| formula | space group | system | theory | remark | result |
|---|---|---|---|---|---|
| a-Nb2O5 | - | one Kr atom, at one cell's lowest site, centred 2.72 Å from the nearest atom of the undisturbed glass, closest contact Kr to O 2.92 Å | r²SCAN+rVV10 | not checked against measurements; a learned potential made the glass | dissolution energy (referenced to the free gas, negative if favorable) 0.30 eV; solution-energy zero-point correction ΔE_ZPE 0.02 eV |
| gas-phase ligand-exchange reaction SiBr4 + SiH(CH3)3 → SiHBr3 + SiBr(CH3)3 | - | - | ωB97X-D3(BJ) | - | reacting Si-Br bond length in reactant 1 2.18 Å; BO_Mayer(Si–Br) of the reacting bond in reactant 1 1.26; Hirshfeld charge of Si in the first reactant 0.25 e; separation between the Si and H atoms of the second reactant's reacting bond 1.49 Å; MBO(Si–H) for the reacting bond in the second reactant 0.94; q(Si) (Hirshfeld, second reactant) 0.36 e |
| otherwise H-terminated InN(0001)-(2×2) with N adatoms | - | reaction Cl* + H* → HCl(g) (recombinative desorption) at an adatom and the nearest rest atom (N-H and In-Cl), 1.30 nm² cell | HSE06-D3(BJ)//r²SCAN+rVV10 | r2SCAN+rVV10 missed its lab check on barriers; a structure isn't fully relaxed; no saddle was found | activation energy 4.48 eV |
| α-cristobalite SiO2(101) slab bearing 4.9 single silanols (≡Si-OH) per square nanometer of surface | - | band of the umbrella of CH3 bonded to Si (3 modes per cell) at the reacting site before the step O-SiMe3* + WF6 → O-WF5* + SiMe3F (earlier: SiMe3(NMe2) binds at O-H and loses NMe2 as HNMe2), 1.6 nm² cell | DFT (PBEsol) | not checked against measurements | out-of-plane IR intensity per cell 21 km/mol |
| gaseous SeHI | - | name: hydridoiodoselenium | binary-encounter-Bethe (BEB) theory on G0W0 levels//ωB97X-D3(BJ) | not checked against measurements | E(σ_max) for electron-impact ionization 54 eV |
| Si on Hf's site near the interface of monoclinic HfO2(001) on amorphous SiO2 | - | 3.9 Å into the monoclinic HfO2 from interface 1, at a site bonded to 7 O | r2SCAN meta-GGA | one site in one model; includes a wider rearrangement of the stack; involves a charge at which the stack's own anions bond to each other; the same calculation in HSE06 missed its lab check | effective Hubbard correlation energy U of the defect at charge +1 0.00 eV |
| AuSn | P63/mmc | cleavage on the (0001) plane, NiAs-type structure, cut between atomic planes 1.40 Å apart, with Sn outermost on one side and Au on the other | r2SCAN meta-GGA | - | unrelaxed E_sep (opening δ = 1.4 Å) 1.297 J/m²; unrelaxed E_sep (opening δ = 1.9 Å) 1.592 J/m²; unrelaxed E_sep (opening δ = 2.6 Å) 1.822 J/m²; unrelaxed E_sep (opening δ = 3.6 Å) 1.950 J/m²; unrelaxed W_sep at large separation 1.993 J/m² |
| initially clean asymmetric-dimer Ge(100)-p(2×2) with Br added to a coverage of 3.1 × 10¹⁴ atoms/cm² | - | recoil ejection of Br from the surface, kick along the outward normal to the Br atom, which has 1 Br-Ge bond to the surface and is outermost, 1.28 nm² cell at 0 K | r²SCAN molecular dynamics | not checked against measurements | estimated kinetic energy remaining in the outward motion of Br once free of the surface, given a recoil of 3.893 eV 0.14 eV; estimated kinetic energy remaining in the outward motion of Br once free of the surface, given a recoil of 4.809 eV 1.21 eV |
| Zr-substituted wurtzite AlN (cation-site fraction 6.25%) with compensating cation vacancies (cation-site fraction 2.08%) | - | (0001) film at -2% biaxial strain, one quasi-random Al44Zr3N48 cell, lowest unconstrained path found for polarization reversal in 48 formula units | HSE06 on r²SCAN+rVV10 geometries | - | calculated energy band gap (at the transition state) 3.84 eV |
| beta-Si3N4 | - | Si-site Al neighboring Si-site Al, in its lowest form at each charge | r2SCAN meta-GGA | the pair may not be bound; its two charges lie on unlike sites or axes; not checked against measurements | double acceptor level (-1/-2) above Ev 1.07 eV; ∂(ε(-1/-2) − E_VBM)/∂P 1 meV/GPa; pressure dependence of the (-1/-2) level depth below EC, d(EC − ET)/dP 13 meV/GPa |
| V_O defect in the interface region of a-La2O3 on a-HfO2 | - | 4.5 Å into the amorphous La2O3 from interface 2, at a site bonded to 4 La, Fermi level at the VBM of amorphous La2O3, against O2 molecules | r2SCAN meta-GGA | one site in one model; not converged with the cell's size; a lower structure may be missing; not checked against measurements | ΔEf, charge state +2 0.98 eV |
| monoclinic ZrO2 | - | Zr-site Li, charge -2, spin 1/2, about C1 symmetry, nucleus: Zr with 7 O at 2.05 to 2.25 Å, 2.23 Å from the atom with the most spin | PBEsol on HSE06 geometries | this charge is never the stable one | quadrupole interaction constant eQV_zz/h for zirconium-91 -24.3 MHz; N↑ − N↓ in the atom's Voronoi cell -0.013 electrons |
| bare Mo(110) | - | band of the antisymmetric deformation of CH3 bonded to N (the higher in wavenumber of 2 such; 2 modes per cell) at the reacting site before the step NMe2* + H* → HNMe2 (earlier: HNMe2 dissociates at a bond to H), 1.1 nm² cell | r²SCAN+rVV10 | not checked against measurements | out-of-plane IR intensity per cell 8.1 km/mol |
| Mo(PF3)3(ads) → Mo(PF3)2(ads) + PF3(ads) on Mo/Si-terminated t-MoSi2(110) | - | - | optB88-vdW//rev-vdW-DF2 | the same calculation in rev-vdW-DF2 missed its lab check; a ligand is bound by another atom than usual; no saddle, and the path may rise further | ΔE_max of the proposed path vs. adsorbed reactant 0.13 eV |
| gaseous S(OH)2 | - | name: dihydroxosulfur | G0W0@ωB97X-D3(BJ)//ωB97X-D3(BJ) | - | negative of the energy of occupied level 1 relative to vacuum, counted from the highest, degenerate levels grouped 9.4 eV; negative of the energy of occupied level 2 relative to vacuum, counted from the highest, degenerate levels grouped 12.4 eV; negative of the energy of occupied level 3 relative to vacuum, counted from the highest, degenerate levels grouped 12.6 eV; negative of the energy of occupied level 4 relative to vacuum, counted from the highest, degenerate levels grouped 15.1 eV; negative of the energy of occupied level 5 relative to vacuum, counted from the highest, degenerate levels grouped 15.6 eV; negative of the energy of occupied level 6 relative to vacuum, counted from the highest, degenerate levels grouped 16.4 eV |
| NH3* → NH2* + H* on the Si-terminated Mo5Si3(110) surface | - | - | optB88-vdW//rev-vdW-DF2 | the same calculation in rev-vdW-DF2 missed its lab check | transition-state energy relative to the adsorbed reactant 0.92 eV; Ea,app (from the gas-phase reactant) 0.00 eV |
| gaseous MoCl4 | - | name: molybdenum tetrachloride | G0W0@ωB97X-D3(BJ)//ωB97X-D3(BJ) | not checked against measurements | negative of the energy of occupied level 7 relative to vacuum, counted from the highest, degenerate levels grouped 14.1 eV; negative of the energy of occupied level 8 relative to vacuum, counted from the highest, degenerate levels grouped 14.1 eV; negative of the energy of occupied level 9 relative to vacuum, counted from the highest, degenerate levels grouped 25.2 eV; negative of the energy of occupied level 10 relative to vacuum, counted from the highest, degenerate levels grouped 25.5 eV |
| amorphous In-Ga mixed oxide with a molar In-to-Ga ratio of 1:5 | - | O atom (bonded to 3 Ga at 1.83 to 2.04 Å) (the higher in coupling of 2 such), defect-free, quenched sample 3 | LAK on r²SCAN geometries | such values missed their lab check; a learned potential made the glass | ¹⁷O NMR quadrupolar coupling parameter C_Q 5.64 MHz |
| oxidation of the Ge–Si bond in SiGe (modeled by the cluster Ge(OH)3-SiH3) by H2O2 combined with HCl in aqueous solution | - | 3 further explicit waters, etchant at 1 mol/L, its parts already together, multistep oxidation | ωB97M-V/SMD//B3LYP-D4 | this method missed its lab check; ωB97M-V's barriers for Ge and SiGe are far above those from measured etch rates | ΔG‡ at 25 °C (maximum rise in G from the reactants or any prior on- or off-path minimum) 93.4 kJ/mol; base-10 logarithm of the per-bond Eyring rate in s⁻¹ at 25 °C and a pre-associated etchant concentration of 1 mol L⁻¹ -3.6 |
| transition state of the gas-phase protolysis Pt(CH3)3Cp + CH3CH2OH → Pt(CH3CH2O)(CH3)2Cp + CH4 | - | singlet path | ωB97X-D3(BJ) | - | breaking platinum–carbon bond distance 2.34 Å; Mayer bond order of the breaking Pt–C bond 0.43; breaking hydrogen–oxygen bond distance 1.33 Å; Mayer bond order of the breaking H–O bond 0.34; Pt-O distance (forming bond) 2.16 Å; Mayer bond order of the forming Pt-O bond 0.36 |
| gas-phase dissociative ionization e⁻ + SnCl3(hfac) → SnCl2(hfac)⁺ + Cl + 2 e⁻ | - | hfac: hexafluoroacetylacetonato | B2GP-PLYP-D3(BJ)//ωB97X-D3(BJ) | not checked against measurements | minimum energy thermochemically required for the reaction at 0 K 10.87 eV |
| (111) surface of copper, initially bare, with 9.1 fluorine atoms added per square nanometer | - | recoil ejection of F from the surface, kick along the outward normal to the F atom, which has 3 F-Cu bonds to the surface and is outermost, 0.66 nm² cell at 0 K | r2SCAN meta-GGA | this method missed its lab check on differences between elements' cohesive energies | rigid dissociation energy for loss of neutral F (no atoms relaxed) 3.77 eV |
| reaction 3 HfCpCl3(g) + 5 NH3(g) → Hf3N4(s) + 3 CpH(g) + 3/2 H2(g) + 1/2 N2(g) + 9 HCl(g) | - | - | RPBE//rev-vdW-DF2 | this method missed its lab check, putting depositions too far uphill | electronic energy of reaction 10.63 eV; reaction free energy ΔG(T = 200 °C, pi = 1 bar for each gas) 6.01 eV; reaction free energy ΔG(T = 300 °C, pi = 1 bar for each gas) 5.33 eV; reaction free energy ΔG(T = 400 °C, pi = 1 bar for each gas) 4.66 eV |
| hydroxylated monoclinic HfO2(-111), with 2.3 terminal OH and 2.3 bridging OH per nm² | - | reaction O-H* + Mn(EtCp)2 → O-Mn(EtCp)* + EtCpH (first ligand exchange), 1.31 nm² cell | HSE06-D3(BJ)//r²SCAN+rVV10 | r2SCAN+rVV10 missed its lab check on barriers; a lower path may exist; crowded by its periodic images | activation energy from the adsorbed state 0.62 eV; barrier for the back reaction of the adsorbed products 0.55 eV |
| diamond cubic Si | - | substitutional B dopant neighboring Cr at an interstitial site, net spin 4 μB at charge +1 and 5 μB at charge 0 | HSE06 hybrid DFT | such values missed their lab check | structural relaxation energy of the q = +1 state from the atomic positions of the q = 0 state 0.03 eV; Huang–Rhys factor in charge state +1, starting from the geometry of charge state 0 1.3; effective phonon frequency ħΩ for charge state +1 in the +1/0 configuration coordinate diagram 24 meV; structural relaxation energy of the q = 0 state from the atomic positions of the q = +1 state 0.03 eV; Huang–Rhys factor in charge state 0, starting from the geometry of charge state +1 1.3; effective phonon frequency ħΩ for charge state 0 in the +1/0 configuration coordinate diagram 24 meV |
| 4H-SiC | P63mc, no. 186 | Si vacancy neighboring F at an interstitial site, on the quasi-cubic site of Si, net spin 1 μB at charge -2 and 0 μB at charge -3 | r2SCAN meta-GGA | such values missed their lab check | luminescence band width at 0 K for capture of a hole by the defect with charge -3 0.28 eV |
| a 6-layer stack of WSe2 in AbA BcB CaC BcB AbA BcB stacking | - | sites lettered from the bottom, anions in capitals | r²SCAN+rVV10 | not checked against measurements | difference in mean electrostatic potential at the atomic sites (layer 5 minus layer 4, counted from the bottom) 48.1 mV; number of electrons transferred per unit area from layer 4 to layer 5 above it -1.48 ×10¹² cm⁻²; difference in mean electrostatic potential at the atomic sites (layer 6 minus layer 5, counted from the bottom) -54.4 mV; number of electrons transferred per unit area from layer 5 to layer 6 above it 1.54 ×10¹² cm⁻² |
| (111)-stacked superlattice of perovskite-structured SrTiO3 and BaZrO3 | - | 2 and 2 cation planes in turn, stress-free, space group P1, pseudocubic axes a ≤ b ≤ c | r²SCAN+rVV10 | not checked against measurements | lattice parameter a 4.050 Å; b-axis length 4.050 Å; length of lattice vector c 4.050 Å; V per formula unit 66.43 Å3; mean metal–anion–metal bridging angle between octahedra 173.5 deg; maximum deviation of the cell angles from 90° 0.1 deg |
| the aqueous cleavage of the Si-Si bond of SiH3-SiH3 (a cluster model of silicon) by OH⁻ | - | 1 further explicit water, etchant at 1 mol/L, associative path | ωB97M-V/SMD//B3LYP-D4 | this method missed its lab check; with so few waters the barrier may be far off | activation free energy at 25 °C (largest rise from the reactants or any earlier minimum) 35.1 kJ/mol; lg(k/s⁻¹) per bond from Eyring theory at 25 °C and c(etchant) = 1 mol/L 6.6; log10 of the bimolecular Eyring rate constant per bond (L mol⁻¹ s⁻¹, 25 °C, dilute limit) 6.6 |
| gas-phase oxidative-addition pathway from RhCl3 + HF to RhHCl3F | - | - | ωB97M-V//ωB97X-D3(BJ) | this method missed its lab check on activation energies; a ground state's spin is unsure; part of the path wasn't followed, so the barrier may be higher | activation enthalpy ΔH‡ at 298 K for the triplet pathway from isolated reactants 186.1 kJ/mol |
| ScAl | Pm-3m, no. 221 | freestanding 0.24-nm-thick (110)-oriented thin film, 1 atomic layer, 300 K, current along [1-10] | r2SCAN meta-GGA | not checked against measurements; the relaxation wasn't fully converged; magnetic here, unlike the bulk, perhaps spuriously | ballistic electrical conductance per unit transverse length 1.96 G₀/nm; area-normalized ballistic conductance 0.635 ×10¹⁵ S/m²; ballistic conductance per unit area relative to bulk 1.64; conductivity ratio σ/σ_bulk assuming equal, constant relaxation times 1.35; ratio of majority-spin to total ballistic conductance 56 % |
| SiH3SiH2 adsorbate on the Si termination of NbSi2(10-12) with an existing CH3 adlayer (7.8 CH3 nm⁻²) | - | 1.53 nm² cell | optB88-vdW//rev-vdW-DF2 | the same calculation in rev-vdW-DF2 missed its lab check on clean surfaces; the surface itself rearranges; the layer rearranges into a higher form than its reference, and a lower one may exist; may include a further rebuilding of the surface | formation energy ΔEf with respect to gaseous SiH4 and H2 -0.24 eV |